Simulation summary

We ran PBEsol on HSE06 geometries on the Zn_{Si}-Co_{i} complex in c-silicon (charge 0, spin 1/2, about Cs symmetry, nucleus: Si with 4 Si at 2.33 to 2.39 Å and 1 Co at 2.46 Å, 2.46 Å from the atom with the most spin) (remark: the ground state is unsure; may be spin-contaminated; the isotropic part lacks core polarization) and found that its isotropic ²⁹Si hyperfine coupling a is -5.05 MHz and its axial ²⁹Si hyperfine coupling b (A∥ = a + 2b) is 2.13 MHz.
When the Mg_{Si}-F_{i} complex in 4H-silicon carbide (P63mc) (4H polytype, charge 0, spin 1/2, on the quasi-cubic site of Si, about Cs symmetry, nucleus: Si with 4 C at 1.86 to 1.93 Å and 1 Mg at 2.64 Å, 1.86 Å from the atom with the most spin) is calculated with DD-PBE0 on HSE06 geometries (remark: the isotropic part lacks core polarization), the isotropic ²⁹Si hyperfine coupling a is 25.1 MHz and the axial ²⁹Si hyperfine coupling b (A∥ = a + 2b) is -1.11 MHz.